DFT results

- bare Si(100), with buckled dimers (p(2×2)), O atom (bonded to C and Si; one of 3 alike) of intact adsorbed Si(OEt)4, coverage 0.85 per nm²: PBEsol ΔSCF on r2SCAN+rVV10 geometries (remark: its lab check passed, but had no case like this; at best metastable, as a reacted form is lower) core-level O 1s binding energy (from the vacuum level of the adsorbate-free surface, calibrated to one measured line) 538.11 eV
- zinc-blende InP (space group F-43m), Au on In's site, net spin 1 μB at charge -1 and 0 μB at charge -2: r2SCAN + one-dimensional multiphonon theory with HSE06 coupling (remark: other routes probably dominate; such values missed their lab check badly, and real capture can be far faster) direct multiphonon capture cross-section at 300 K (electron capture at charge -1) 4.8e-18 cm²
- orthorhombic Ta3N5, gallium at the tantalum position, occupying 8f with 6 N neighbours at an average 2.09 Å: r2SCAN (remark: this charge state isn't settled) Bader charge of the Ga atom (defect charge +1) 1.81 e, Bader charge of the Ga atom (defect charge -2) 1.79 e
- Ga2O3 (space group C2/m, no. 12), beta gallium oxide type, a longest, b shortest, beta = 104 deg, stretched along [100] with all other strains free to relax: r2SCAN Young's modulus (at small strain) 166 GPa
- CH3C(CH2)CH3(a) → CH3C(CH2)CH2(a) + H(a) on the Mo(321) facet: optB88-vdW//rev-vdW-DF2 (remark: not checked against measurements) reaction energy (each species adsorbed separately) -0.86 eV
- amorphous InGaZnO4 of low density (5.53 g/cm³), O atom (bonded to 1 In, 1 Ga and 1 Zn; 3.54 Å from the defect) at interstitial H (charge +1; as a hydroxyl; nearest metals Zn at 2.5 Å, Ga at 2.5 Å, Zn at 2.5 Å, Ga at 2.7 Å and Zn at 3.0 Å): r2SCAN (remark: not checked against measurements; a learned potential made the glass; without the cell's charged background, about 0.2 eV higher per unit of positive charge; with the core hole its sign may differ) initial-state O 1s binding-energy shift (relative to its element's mean in the defect-free film) 0.06 eV, initial-state O 1s binding-energy shift (relative to the same atom without the defect) 0.15 eV
- Al3Ti (space group I4/mmm, no. 139), D0_22 structure, 0.2 at.% excess Al: r2SCAN + transition-state theory with r2SCAN vibrations (remark: this method missed its lab check on diffusion in compounds) Arrhenius activation energy at 300 °C of the net-transport (not tracer) diffusivity of whole formula units (in the basal plane) 3.35 eV, log10 of the net-transport (not tracer) diffusivity of whole formula units in cm²/s at 100 °C (in the basal plane) -46.9, log10 of the net-transport (not tracer) diffusivity of whole formula units in cm²/s at 300 °C (in the basal plane) -31.1, log10 of the net-transport (not tracer) diffusivity of whole formula units in cm²/s at 400 °C (in the basal plane) -26.7, prefactor of the net-transport (not tracer) diffusivity of whole formula units (in the basal plane) 0.03 cm²/s, activation volume of the net-transport (not tracer) diffusivity of whole formula units (in the basal plane) 0.87 atomic volumes
- pristine TiN(100), reaction Mo(MeCp)(CO)2(NO) → O* + C8H7MoNO2* (Mo(MeCp)(CO)2(NO) = dicarbonyl(methylcyclopentadienyl)(nitrosyl)molybdenum) at a full inhibitor layer of butanethiol (bound by BuSH → C4H9S* + ½ H2; 5.6 per nm²), less one molecule per cell,, supercell area of 1.78 nm²: r2SCAN+rVV10 (remark: an unconfirmed saddle; the reference layer relaxed to a lower form) reacting N-O distance at the transition state 1.77 Å, reacting N-Ti distance at the transition state 1.84 Å, reacting O-Ti distance at the transition state 2.20 Å
- dissociation of SnH3Cl into SnH3 and Cl in the gas phase: CCSD(T)//ωB97X-D3(BJ) (remark: not checked against measurements) bond dissociation energy at 0 K 3.94 eV
- polar orthorhombic (Pca21) Hf0.5Zr0.5O2, (011) film at +1% biaxial strain, one quasi-random Hf16Zr16O64 cell: r2SCAN+rVV10 volume per cation site 33.90 Å³, mean polar displacement of the anions from their fluorite sites 0.280 Å, mean in-plane stress (positive if tensile) 3.7 GPa
- hydroxylated α-Al2O3(0001) surface with 15.3 bridging OH groups per nm², band of the antisymmetric C-H stretch of CH3 bonded to C (4 modes per cell) at the reacting site after the step O-H* + Hf(MeCp)2Me(OMe) → O-Hf(MeCp)2(OMe)* + CH4, simulation cell of 1.4 nm²: r2SCAN+rVV10 (remark: such values missed their lab check in r2SCAN+rVV10; the product may have lower forms) harmonic wavenumber of the band's lowest mode 3045 cm-1, harmonic wavenumber of the band's highest mode 3089 cm-1, harmonic wavenumber (as seen by a field normal to the surface) 3070 cm-1, harmonic wavenumber (as seen by a field parallel to the surface) 3056 cm-1
- monoclinic HfO2(-111) hydroxylated to 2.3 bridged and 2.3 terminal OH groups/nm², Cl atom (in Cl3MoO; bonded to Mo, and to Hf of the surface; Cl-Mo 2.47 Å, Cl-surface Hf 2.70 Å; one of 2 alike) of the adsorbed product of the step O-H* + MoOCl4 → O-MoOCl3* + HCl, at a coverage of 0.76/nm²: HSE06 ΔSCF on r2SCAN+rVV10 geometries (remark: its lab check passed, but had no case like this; the product may have lower forms) core-level Cl 2p3/2 binding energy (from the vacuum level of the adsorbate-free surface, calibrated to one measured line) 204.03 eV